product-side complex in the gas-phase protolytic ligand exchange RuF₅ + HI → RuF₄I + HF, quartet spin state; ωB97X-D3(BJ); r_H–F (bond formed during the reaction) 0.94 Å; bond order (Mayer) of the H–F bond formed on going from reactants to products 0.94
pre-reactive complex for the protonolysis reaction SiF₄ + (CH₃)₂NNH₂ → SiF₃NHN(CH₃)₂ + HF in the gas phase, 2S+1 = 1; ωB97X-D3(BJ); r_H–F (bond formed during the reaction) 2.31 Å; bond order (Mayer) of the H–F bond formed on going from reactants to products 0.00
vapor-phase HF addition to MoO₂Br₂ producing MoO(OH)Br₂F; ωB97X-D3(BJ); H···F distance for the cleaved bond in the product 4.17 Å; MBO(H···F) for the cleaved bond in the product 0.00; new Mo–F bond length in the product 1.85 Å; MBO(Mo–F) for the new bond in the product 0.90; new H–O bond length in the product 0.97 Å; MBO(H–O) for the new bond in the product 0.93
activated complex in the gas-phase protolytic reaction MoF₅ + HN(CH₃)₂ → Mo(N(CH₃)₂)F₄ + HF, on the doublet surface; ωB97X-D3(BJ); incipient H–F bond distance 1.01 Å; Mayer bond index for the forming H-F bond 0.75
InF₃ + PH₃ → In(PH₂)F₂ + HF TS (protolysis, gas phase), reaction path with spin multiplicity 1; ωB97X-D3(BJ); incipient H–F bond distance 1.27 Å; Mayer bond index for the forming H-F bond 0.33
the reactant complex of the gas-phase protolysis MoOF4 + CH3CH(CH3)OH → MoO(CH3CH(CH3)O)F3 + HF, singlet; ωB97X-D3(BJ); r_H–F (bond formed during the reaction) 2.57 Å; bond order (Mayer) of the H–F bond formed on going from reactants to products 0.00
pre-reactive complex for the protonolysis reaction W(OH)F₅ + H₂O → W(OH)₂F₄ + HF in the gas phase, 2S+1 = 1; ωB97X-D3(BJ); r_H–F (bond formed during the reaction) 2.29 Å; bond order (Mayer) of the H–F bond formed on going from reactants to products 0.00
RhF₆ + CH₃OH → Rh(CH₃O)F₅ + HF TS (protolysis, gas phase), quartet (S = 3/2) route; ωB97X-D3(BJ) (remark: a structure keeps a stray imaginary mode); incipient H–F bond distance 0.95 Å; Mayer bond index for the forming H-F bond 0.88
RuOF₄ + SiH₂Cl₂ → RuO(SiHCl₂)F₃ + HF (silylation, gas phase); ωB97X-D3(BJ); length of the new hydrogen–fluorine bond in the second reaction product 0.93 Å; Mayer bond order of the new H-F bond in the second product 0.97